DFT results

Within r²SCAN on HSE06 geometries, substitutional Ir on the Zr site in m-ZrO2 (charge +3, spin 2, about C1 symmetry, nucleus: O with 1 Ir at 1.88 Å and 2 Zr at 2.26 to 2.48 Å, 1.88 Å from the atom with the most spin) (remark: in a test radical the isotropic part was over 25% off the all-electron value) is found to have a ¹⁷O hyperfine coupling (Axx + Ayy + Azz)/3 of -12.8 MHz and an axial component of the ¹⁷O hyperfine tensor, (A∥ − A_iso)/2 of 8.02 MHz.
Within r²SCAN on HSE06 geometries, Hg on Hf's site in monoclinic HfO2 (P21/c) (charge -1, spin 1/2, about C1 symmetry, nucleus: O with 3 Hf at 2.13 to 2.20 Å and 1 Hg at 2.36 Å, 2.66 Å from the atom with the most spin) (remark: in a test radical the isotropic part was over 25% off the all-electron value) is found to have a ¹⁷O hyperfine coupling (Axx + Ayy + Azz)/3 of -21.8 MHz and an axial component of the ¹⁷O hyperfine tensor, (A∥ − A_iso)/2 of -14.7 MHz.
F on O's site next to F on O's site in theta-Al2O3 (C2/m) (charge -1, spin 1/2, on the O site with 3 Al at a mean 1.83 Å and the O site with 3 Al at a mean 1.79 Å, about C1 symmetry, nucleus: O with 3 Al at 1.75 to 1.90 Å, 3.06 Å from the atom with the most spin) was studied in DD-PBE0 on HSE06 geometries, where its ¹⁷O hyperfine coupling (Axx + Ayy + Azz)/3 equals -40.5 MHz, its axial component of the ¹⁷O hyperfine tensor, (A∥ − A_iso)/2 equals -4.94 MHz, its electric quadrupole interaction constant eQV_zz/h of O-17 equals 2.74 MHz and its net unpaired spin inside the atomic Voronoi polyhedron equals 0.039 electrons.